Computed values

HSE06 ΔSCF on r²SCAN+rVV10 geometries gives a C atom (bonded to 3 H and Si; one of 3 alike) of intact adsorbed SiMe3(NMe2) on hydroxylated m-HfO2(-111) slab with 2.3 singly coordinated and 2.3 bridge-bonded OH groups per nm² of surface (coverage 0.76 per nm²) (remark: not checked against measurements) a binding-energy offset of the C 1s XPS peak from that of C bonded to 3 H and one Si in gas-phase N-(trimethylsilyl)dimethylamine of -0.12 eV. HSE06 gives the gallium-germanium pair (Ga_Si–Ge_Si) in alpha-quartz silica (charge 0, spin 1/2, about C1 symmetry, nucleus: O with 1 Si at 1.60 Å and 1 Ga at 1.78 Å, 2.75 Å from the atom with the most spin) (remark: HSE06, which gave the structure, may spread the hole too far) an isotropic ¹⁷O HFCC of -10.3 MHz, an anisotropic part b of the ¹⁷O hyperfine interaction (A∥ = a_iso + 2b) of -9.48 MHz, a ¹⁷O quadrupole coupling constant of -4.76 MHz, a quadrupole asymmetry parameter of 0.26, a ∫(ρ↑ − ρ↓) dV over the atom's Voronoi cell of 0.052 electrons and a site-projected net spin of s character (PAW sphere) of 0.002 electrons.